DFT results

formula	system	functional	remark	¹⁷O QCC (C_Q) [MHz]	electric field gradient asymmetry parameter
amorphous InGaZnO4 quenched at 270 K/ps	O atom (bonded to 1 In and 2 Zn; to 2 In and 2 Zn without the defect; 2.52 Å from the defect) at an O vacancy holding one H (charge -1; as H on metal; the missing O was bonded to 1 In, 1 Ga and 2 Zn; nearest metals Ga at 1.9 Å, In at 2.2 Å, Zn at 2.2 Å, Zn at 2.7 Å and Zn at 3.6 Å)	r2SCAN	such values missed their lab check; a learned potential made the glass; it may ionize in a larger cell; metals trap two of the electrons, and in HSE06 such forms are almost never as stable as charge +1	3.90	0.51